DFT results

Sc3Bi2Te (C2/c); DFT (r2SCAN); mean distance from Bi to its 6 nearest neighbours: 2.981 Å
monoclinic ordered Bi2Se0.5Te2.5 (P2/m); r2SCAN+D3(BJ); mean distance from Bi to its 6 nearest neighbours: 3.114 Å
BiSbSe3 (Cm); HSE06+D3; mean distance from Bi to its 6 nearest neighbours: 2.943 Å; mean distance from Sb to its 6 nearest neighbours: 2.890 Å
monoclinic Bi7SbP6Se2 (Cm); DFT (PBEsol); mean distance from Bi to its 6 nearest neighbours: 2.948 Å; mean distance from Sb to its 6 nearest neighbours: 2.921 Å
monoclinic Ca4Ag2BiSbS8 (C2/m); hybrid DFT (HSE06); mean distance from Bi to its 6 nearest neighbours: 2.814 Å; mean distance from Sb to its 6 nearest neighbours: 2.774 Å
GeBiSbSe4 (Pm); r2SCAN+rVV10; mean distance from Bi to its 6 nearest neighbours: 2.943 Å; mean distance from Sb to its 6 nearest neighbours: 2.902 Å
BiSb5Se9 (Cm); HSE06+D3; mean distance from Bi to its 6 nearest neighbours: 2.938 Å; mean distance from Sb to its 6 nearest neighbours: 2.879 Å
Bi2Sb2S3Te3 (Pm); HSE06+D3; mean distance from Bi to its 6 nearest neighbours: 2.969 Å
BiSb7P6Se2 (Cm); DFT (PBEsol); mean distance from Bi to its 6 nearest neighbours: 2.907 Å; mean distance from Sb to its 6 nearest neighbours: 2.880 Å
monoclinic BiSbTe2O7 (C2); hybrid DFT (HSE06); mean distance from Bi to its 6 nearest neighbours: 2.381 Å; mean distance from Sb to its 6 nearest neighbours: 2.351 Å
orthorhombic BiSb2Au3F18 (Immm); DFT (PBEsol); mean distance from Bi to its 6 nearest neighbours: 2.218 Å